Computed values

* NiPd (space group C2/m, #12), (001) facet, 13.0 Å film: r2SCAN work function 4.69 eV
* SnRu2Mg2, thin (100)-oriented layer, about 10 Å thick (on the ordered crystal's own axes): HISS (remark: doubtful: the cells may be in different spin or electronic states, so their differences needn't come from the stated change) work function 3.71 eV
* Al5NiCo4 (space group P4/mmm, #123), (101) facet, 11.0 Å film: PBEsol work function 4.17 eV
* AuMoZr2 (space group P4/mmm, #123), (110) facet, 9.6 Å film: r2SCAN work function 4.15 eV
* Ti3TaNb2Ru6 (space group P-3m1), (10-10) surface, 3.8 Å film: PBEsol work function 4.09 eV
* IrLaSbO6 (space group P312, #149), (11-20) facet, 7.9 Å film: HSEsol (remark: doubtful: this k-mesh is coarse for a metal) work function 5.64 eV
* LaRhGe (space group C2/m), (001) surface, 5.2 Å film: r2SCAN work function 2.37 eV
* PdVNb6 (space group I4/mmm, #139), (100) facet, 6.9 Å film: r2SCAN+SOC work function 4.42 eV